DFT results

## AuAsO4 (space group C2/c), temperature: 300
Boltzmann equation in PET-MAD, on a structure that the potential relaxed and DFT didn't results
lattice thermal conductivity (LTC) along the highest-LTC direction, MLFF-based BTE, 300 K: 8.20 W m⁻¹ K⁻¹
average phonon broadening relative to mode frequency at 300 K from the BTE with a machine-learning force field: 1.77 %
proportion of lattice thermal conductivity due to interband phonon tunnelling at 300 K (Boltzmann transport, machine-learned interatomic potential): 4.04 %
relative weight of the four-phonon channel in the scattering of phonons that carry heat, from MLIP-based Boltzmann transport at 300 K: 27.9 %
MFP below which phonons contribute 50% of κ_lat at 300 K (ML potential, BTE): 22.6 nm
a-axis lattice thermal conductivity at 300 K (BTE, machine-learned potential): 8.16 W m⁻¹ K⁻¹